According to MACE-MPA-0 (machine-learned potential), FeCoNi2 (space group #47) (remark: without LO-TO splitting) has a top optical phonon of 258 cm-1. At the PET-OMat-S (machine-learned potential) level, InGaSb2 (space group P3m1) (remark: without LO-TO splitting) shows a top optical phonon of 189 cm-1. According to MACE-MPA-0 (machine-learned potential), PdPtS2 (space group P2/m) (remark: without LO-TO splitting) has a top optical phonon of 393 cm-1. According to PBEsol, TaWMo3 (space group Cm) (remark: without LO-TO splitting) has a top optical phonon of 249 cm-1. According to MACE-MPA-0 (machine-learned potential), Fe2RhCo (space group #63) (remark: without LO-TO splitting) has a top optical phonon of 275 cm-1. According to PBEsol, PdNiBi2 (space group #164) (remark: without LO-TO splitting) has a top optical phonon of 194 cm-1. According to PET-MAD-S 1.6 (machine-learned potential), ZrWN2O2 (space group #7) (remark: without LO-TO splitting) has a top optical phonon of 834 cm-1. According to EAM (force field), PtNiCuAl2 (space group #156) (remark: without LO-TO splitting) has a top optical phonon of 307 cm-1. At the PET-OMat-S (machine-learned potential) level, In4AlP5 (space group #160) (remark: without LO-TO splitting) shows a top optical phonon of 424 cm-1. At the PET-OMat-S (machine-learned potential) level, SrCuNiAs2 (space group #119) (remark: without LO-TO splitting) shows a top optical phonon of 214 cm-1. According to PBEsol, Al2CTe (space group #160) (remark: without LO-TO splitting) has a top optical phonon of 686 cm-1. According to PET-OMAD-S (machine-learned potential), VWGe2Si2 (space group P4/mmm) (remark: without LO-TO splitting) has a top optical phonon of 403 cm-1.